1. ZrN (zirconium nitride) (Fm3̄m, no. 225), random substitution of zirconium by ruthenium, Zr-site fraction 6%, overall site fraction 2.9/100: DFT-PBEsol D_calc 7.50 g/cm^3, ΔV/V_0 vs. the defect-free crystal with equal site count (uncertainty ≥ 0.5 percentage points) -0.8 %
2. tetragonal (P42/nmc) phase of HfO₂ with cation-site Gd on 12.5% of cation sites and anion-site F on 6.25% of anion sites, σ = 0, single SQS configuration, Hf₂₈Gd₄O₆₀F₄: r²SCAN+rVV10 (remark: the tetragonal cell is distorted, and is tetragonal only on average) density (ρ) 10.138 g/cm^3, effective infrared-active mode frequency 215 1/cm
3. CuAl2 (I4/mcm), randomly placed Pt atoms on Cu sites, 11.9 per 100 lattice sites, or 36% of the Cu sites: DFT-PBEsol D_calc 6.05 g/cm^3, ΔV/V_0 vs. the defect-free crystal with equal site count (uncertainty ≥ 0.5 percentage points) 3.9 %
4. Ru (ruthenium) (P6₃/mmc, no. 194), random substitution of ruthenium by indium, N_defects/N_sites = 12.0/100: DFT-PBEsol D_calc 12.2 g/cm^3, ΔV/V_0 vs. the defect-free crystal with equal site count (uncertainty ≥ 0.5 percentage points) 5.5 %
5. TiSi (titanium monosilicide) (Pnma, no. 62), site-exchange disorder, degree of long-range order 0.90 on a scale from 0 (random) to 1 (ordered), ferromagnetic initial guess: DFT-PBEsol (remark: relaxed without spin) D_calc 4.29 g/cm^3, ΔV/V_0 vs. the defect-free crystal with equal site count (uncertainty ≥ 0.5 percentage points) 1.3 %
6. solid Fe(C7H3N2)(C5H5) (C7H3N2 has SMILES N#CC1=CC=CC1=C=[N-]), crystal of discrete molecules packed in P21/m, 2 f.u. in the primitive cell: rev-vdW-DF2 mass per unit volume 1.686 g/cm^3, unique-axis length 11.410 Å, lowest non-acoustic phonon frequency at the Gamma point 42 1/cm
7. solid Ga(C4H10NO)(tBu)2 (C4H10NO has SMILES CNCCC[O-]), molecular crystal, space group Pbcn, 8 formula units per primitive cell: rev-vdW-DF2 mass per unit volume 1.248 g/cm^3, smallest of the lattice parameters a, b and c 9.892 Å, second-longest unit-cell edge 15.385 Å, longest cell axis length 19.025 Å
8. Rh (rhodium metal) (Fm3̄m, no. 225), random substitution of rhodium by iodine, N_defects/N_sites = 5.8/100: DFT-PBEsol D_calc 12.4 g/cm^3, ΔV/V_0 vs. the defect-free crystal with equal site count (uncertainty ≥ 0.5 percentage points) 3.5 %
9. WC (P-6m2), randomly placed Ta atoms on W sites, 2.9 per 100 lattice sites, or 6% of the W sites: DFT-PBEsol D_calc 15.7 g/cm^3, ΔV/V_0 vs. the defect-free crystal with equal site count (uncertainty ≥ 0.5 percentage points) 0.5 %
10. Tb-substituted m-phase Hf₀.₅Zr₀.₅O₂ (P21/c) with a Tb cation fraction of 18.8% and a compensating O-vacancy fraction of 4.69%, σ = 0, single SQS configuration, Hf₁₃Zr₁₃Tb₆O₆₁: r²SCAN+rVV10 density (ρ) 7.881 g/cm^3, effective infrared-active mode frequency 333 1/cm
11. solid Mn(C12H28NP2S2)2 (C12H28NP2S2 has SMILES CC(C)P(=S)(N=P([S-])(C(C)C)C(C)C)C(C)C), crystal of discrete molecules packed in P1̄, 2 f.u. in the primitive cell: rev-vdW-DF2 mass per unit volume 1.315 g/cm^3
12. Cu (copper) (Fm3̄m, no. 225), random substitution of copper by silver, N_defects/N_sites = 5.8/100: DFT-PBEsol D_calc 9.42 g/cm^3, ΔV/V_0 vs. the defect-free crystal with equal site count (uncertainty ≥ 0.5 percentage points) 3.4 %